First-principles data

N12 gives V2Pd (space group Fd-3m) a mean density of states in a window of roughly ±0.4 eV centred on EF of 0.998 states/eV per atom.